[hybrid DFT (HSE06)] AgCu7 (space group Fm-3m): calculated band gap = 0.00 eV
[hybrid DFT (HSE06)] Ba₂Cu₃AgO₄ (space group C2/m), P = 4.5 GPa: calculated band gap = 2.94 eV
[hybrid DFT (HSE06)] NbW₃ (space group Immm), P = 6 GPa: calculated band gap = 0.00 eV
[DFT (LDA)] MoNiAu₂ (space group P4mm): calculated band gap = 0.00 eV
[hybrid DFT (HSE06)] Nb₃CrC₄ (space group Pm3̄m), biaxial ε_∥ = -2%, (001) plane: calculated band gap = 0.00 eV
[hybrid DFT (HSE06)] V₄AuSnC₂ (space group P6̄m2): calculated band gap = 0.00 eV
[PBEsol0] FrNa₄Br₅ (space group Immm): calculated band gap = 5.36 eV
[PBEsol+SOC] V₂MoRh (space group Fm3̄m): calculated band gap = 0.00 eV
[hybrid DFT (HSE06)] Cu2GeS2Se (space group Imm2), on the lattice of Cu2SiS2Se: calculated band gap = 0.88 eV
[HISS] Sn₅SSe₃Te (space group I4mm): calculated band gap = 0.31 eV
[r2SCAN+D3(BJ)] Al₆PAs₃Sb₂ (space group P4̄m2): calculated band gap = 1.21 eV
[hybrid DFT (HSE06)] CaRhGa₃ (space group I4mm): calculated band gap = 0.00 eV
[PBE0] delafossite CuAlO2 (space group R-3m), +0.5% biaxial strain in the (10-10) plane: calculated band gap = 4.19 eV
[hybrid DFT (HSE06)] V₂TaSn (space group Cmcm), (001) biaxial strain, ε_∥ = -2.25%, ε_⊥ = 0: calculated band gap = 0.00 eV
[MS2] LiCaAs (space group P4/nmm): calculated band gap = 1.46 eV
[hybrid DFT (HSE06)] AgCuAl (space group P3̄m1), in the unit cell of PtCuAl: calculated band gap = 0.00 eV
[hybrid DFT (HSE06)] scheelite-type SrMoO₄ (space group I4₁/a), biaxial ε_∥ = +1.5%, (001) plane: calculated band gap = 5.24 eV
[DFT (LDA)] Li2MgCdAs2 (space group P-4m2): calculated band gap = 0.62 eV
[r2SCAN+D4] RbO₂Cl (space group Cmcm), biaxial ε_∥ = -1%, (001) plane: calculated band gap = 2.83 eV
[RS-DDH] Zn₂PBr (space group I4̄2d), -1.5% uniaxial strain parallel to [001]: calculated band gap = 3.00 eV
[HISS] Zn (space group C2/m): calculated band gap = 0.00 eV; vs lab value: Zn (phase not stated): band gap 0 eV (a metal, no gap)
[DFT-PBEsol] NaLaAuSb (space group F4̄3m), in the unit cell of NaLaAuBi: calculated band gap = 0.28 eV
[hybrid DFT (HSE06)] CrFeCoSn (space group F4̄3m): calculated band gap = 0.00 eV
[GLLB-SC] Mg₂GeO₄ (space group Fd3̄m): calculated band gap = 6.24 eV; vs lab value: Mg2GeO4 (spinel, Fd-3m): optical gap 5.1 eV (film, spectroscopic ellipsometry)